Calculated properties

Task: estimate the DFT-PBEsol result for IrCoAl4 (Cmmm) (+0.75% uniaxial strain parallel to [100]).
Answer: lattice parameter along the a axis 5.458 Å, unit-cell edge length b 8.365 Å, c-axis length 4.161 Å, ρ 6.277 g cm⁻³, mean nearest-neighbour distance 2.476 Å and minimum distance from Ir to its nearest neighbors 2.497 Å

Task: estimate the DFT (LDA) result for Si3C2Ge (Cm).
Answer: N(E) within ~0.4 eV of EF 0.133 states/eV per atom